Calculated properties

gaseous SnH2(PH3)⁺, doublet, cation of: dihydrido(phosphine)tin; ωB97X-D3(BJ); distance from central Sn to ligand H: 1.698 Å; interatomic distance d(Sn-P): 2.583 Å; angle between two Sn–H bonds: 118 deg; ∠H–Sn–P: 100 deg